Calculated properties

Calculations on 1,3-diisopropylimidazol-2-ylidene adsorbed on Mo (110), bare (1.12 nm² cell) with r2SCAN+rVV10 yield a nearest-neighbour distance from the molecule's C to surface Mo of 2.13 Å, a nearest-neighbour distance from the molecule's N to surface Mo of 2.11 Å, a maximum C-N bond elongation upon adsorption of 8 % and a Q_Bader(adsorbate) of -1.19 e.